First-principles data

Crystal, Space group, Functional, Result
Mg4Pd2Ag3, P-3m1, r2SCAN, lattice parameter a 4.545 Å; length of lattice vector c 8.518 Å; ρ_calc 6.905 g/cm^3; average nearest-neighbor distance 2.771 Å; minimum atomic pair distance r_min 2.750 Å
YNi2GeP, I4mm, r2SCAN, lattice parameter a 3.934 Å; length of lattice vector c 9.612 Å